PBE0-D3(BJ)//ωB97X-D3(BJ) run on the gas-phase ion-pair formation e⁻ + Si(OH)2(OEt) → Si(OH)2⁺ + OEt⁻ + e⁻ (remark: not checked against measurements) finished: thermochemical threshold E_th(0 K) = 10.27 eV
PBE0-D3(BJ)//ωB97X-D3(BJ) run on gas-phase ion-pair formation e⁻ + MoEtCl → MoEt⁺ (rearranged) + Cl⁻ + e⁻ (remark: not checked against measurements) finished: thermochemical threshold E_th(0 K) = 7.51 eV
PBE0-D3(BJ)//ωB97X-D3(BJ) run on the gas-phase dissociative electron attachment e⁻ + InF3(CO) → InF2(CO)⁻ (as loosely held pieces) + F (remark: not checked against measurements) finished: thermochemical threshold E_th(0 K) = 1.43 eV
PBE0-D3(BJ)//ωB97X-D3(BJ) run on the gas-phase ion-pair formation e⁻ + WF4(OH) → WF3(OH)⁺ + F⁻ + e⁻ (remark: not checked against measurements) finished: thermochemical threshold E_th(0 K) = 9.77 eV